1. AgI (110) [F-43m]/InGaSb2 (100) [P-4m2] [zincblende (110)] junction, coincidence cell 3: r2SCAN+rVV10 (remark: this method missed its lab check) valence band offset of AgI with respect to InGaSb2 -0.69 eV, conduction band offset of AgI with respect to InGaSb2 1.01 eV
2. AlInN2 (110) [Pmc21] [wurtzite (10-10)]/HfZrO4 (101) [P-1] [baddeleyite (-101)] junction: r2SCAN+rVV10 with HSE06 band edges valence band offset of AlInN2 with respect to HfZrO4 1.01 eV, conduction band offset of AlInN2 with respect to HfZrO4 -1.85 eV
3. VFeSb (100) [F-43m]/Mg3NF3 (100) [Pm-3m] junction: r2SCAN+rVV10 with HSE06 band edges valence band offset of VFeSb with respect to Mg3NF3 2.20 eV, conduction band offset of VFeSb with respect to Mg3NF3 -1.83 eV
4. AlAs (110) [F-43m]/CdSnP2 (110) [I-42d] junction, coincidence cell 4: r2SCAN+rVV10 with dielectric-dependent hybrid r2SCAN band edges (remark: this method missed its lab check) valence band offset of AlAs with respect to CdSnP2 -0.40 eV, conduction band offset of AlAs with respect to CdSnP2 0.55 eV
5. MgAl2O4 (111) [Fd-3m]/GaN (11-20) [P63mc] junction: r2SCAN+rVV10 with HSE06 band edges valence band offset of MgAl2O4 with respect to GaN -0.75 eV, conduction band offset of MgAl2O4 with respect to GaN 3.32 eV
6. MgGeAs2 (100) [I-42d]/MgGeP2 (001) [I-42d] junction, coincidence cell 4: r2SCAN+rVV10 (remark: not checked against measurements) valence band offset of MgGeAs2 with respect to MgGeP2 0.24 eV, conduction band offset of MgGeAs2 with respect to MgGeP2 -0.23 eV
7. CuAlO2 (11-20) [R-3m]/SiO2 (101) [P41212] junction: r2SCAN+rVV10 with HSE06 band edges valence band offset of CuAlO2 with respect to SiO2 2.61 eV, conduction band offset of CuAlO2 with respect to SiO2 -1.45 eV
8. CuBr (100) [F-43m]/GaP (100) [F-43m] junction, coincidence cell 2: r2SCAN+rVV10 (remark: not checked against measurements) valence band offset of CuBr with respect to GaP 1.02 eV, conduction band offset of CuBr with respect to GaP 0.11 eV